PET-OMat-S (machine-learned potential) predicts that a lithium-for-cadmium substitution (LiCd) in Cs₄CdAsP (No. 160) (1 in 4) has a ΔE_sub of 0.63 eV.
DFT (PBEsol) gives NbBSi2 (R3m) a formation energy per atom of 0.03 eV per atom.